Computed values

crystal, symmetry, functional, shear modulus [GPa], Young's modulus [GPa]
Ba2 O9 Ta5, P4/mmm, r²SCAN, 127, 316
tetragonal CsAuCl3 perovskite, -, r2SCAN+rVV10, 9, 24
Al9 Co1 Ga2 Sc3, P4/mmm, r²SCAN, 77, 184
Be2 Ge5 N8, Pmn2_1, r²SCAN, 115, 284
NaCa2Ga2N2F, P4/nmm, r²SCAN, 50, 123
F6 Li3 U1, P2_1/m, r2SCAN+U, 36, 94
ordered Sb2Te0.5Se2.5, P2_1/m, r2SCAN+rVV10, 14, 35
L12 Pt3Ga, -, r²SCAN, 87, 234
Ca2 Mg1 Te3, P-3m1, r2SCAN+rVV10, 27, 68
Au1 Ga6 Y1, P4/mmm, r²SCAN, 16, 46
Co1 Pt1 Si1, Pnma, r²SCAN, 74, 200
Cu2 Te4 Ti1 Zn1, P3_1, r²SCAN, 21, 51
Pt2SnBi, P-6m2, r²SCAN, 37, 102
O5 V2, P4, r2SCAN+rVV10, 39, 88
C2 Pt1 Rb2, P4_122, r²SCAN, 18, 47
rhombohedral Lu6MoO12, -, r²SCAN, 72, 189
C1 Sc2 Zn1, P4/nmm, r²SCAN, 59, 149
CoAlO3, R3c, r²SCAN, 166, 411
C2 Hf1 N4, Pbcn, r2SCAN+rVV10, 19, 51
O12 Sm1 Ta3 Y2, C2/c, r²SCAN, 75, 195
CdZnAs4, P41, r2SCAN+rVV10, 28, 71
Ir1 Ta1, Cmcm, r²SCAN, 104, 276
Ga2 Mg3 O8 Si1, P4_332, r²SCAN, 111, 281
PdUS2, P21/c, r²SCAN, 37, 96
As4 Mo3 S6 Se2 Si4, Cm, r²SCAN, 18, 45
F24 Ge4 Hg9 Lu2, P-1, r2SCAN+D4, 6, 18
Sb1 Se2, P-3m1, r2SCAN+rVV10, 13, 34
Rh1 Se1 Si1, Pbca, r2SCAN+rVV10, 82, 206
Li1 N3 Ta2, P6_3/mcm, r²SCAN, 184, 445
Li2 S3 Si1, Cmc2_1, r2SCAN+rVV10, 19, 49
Ir1 Zn2, Cmcm, r2SCAN+rVV10, 77, 203
As8 Ba3 Ce3 K1 Pa1, R-3m, r²SCAN, 31, 78